Calculated properties

At the r²SCAN level, ordered HfPtSTe<sub>2.5</sub>Se<sub>0.5</sub> (Cm) shows a Debye temperature from elastic constants of 159.4 K.
At the GGA-PBEsol level, SrPtWO<sub>6</sub> (P312) (constrained to the BaPtWO<sub>6</sub> lattice) shows a lowest q = 0 optical phonon frequency ν<sub>opt</sub> (minus sign if imaginary) of 83.19 cm⁻¹, an ε<sub>∞</sub> (isotropic average) of 5.053, a long-wavelength refractive index n<sub>∞</sub> averaged over polarisation directions of 2.248 and a birefringence n<sub>∥</sub> − n<sub>⊥</sub> relative to the optic axis of -0.627.
According to GFN1-xTB (tight binding), B4N3P (Cm) has a lowest q = 0 optical phonon frequency ν<sub>opt</sub> (minus sign if imaginary) of 299.1 cm⁻¹.
At the rMGGAC level, orthorhombic-II HfO<sub>2</sub> (uniaxial ε_[010] = -3%, ε<sub>⊥</sub> = 0) shows a calculated energy band gap of 3.75 eV. Experimentally, unstrained HfO2 (phase not stated) has a band gap of 5.8 eV.
At the B3LYP level, cubic antiperovskite Ca<sub>3</sub>NBi shows a calculated energy band gap of 1.59 eV.
At the GGA-PBEsol level, CsTlO<sub>2</sub> (R-3m) (-2.25% biaxial strain parallel to (0001)) shows an E<sub>strain</sub> of 10.84 meV per atom and an average in-plane stress (σ<sub>xx</sub> + σ<sub>yy</sub>)/2 (tensile > 0) of -4.236 GPa.
At the GGA-PBEsol level, GdSbO<sub>4</sub> (P2/c) (remark: without LO-TO splitting) shows an ω<sub>max</sub>(Γ) of 706 cm⁻¹.
At the MACE-MPA-0 (machine-learned potential) level, Mg<sub>2</sub>Y<sub>6</sub>Ga<sub>3</sub>Si (I4mm) (-2.4% biaxial strain in (001), no Poisson relaxation) shows a lowest q = 0 optical phonon frequency ν<sub>opt</sub> (minus sign if imaginary) of 69.19 cm⁻¹.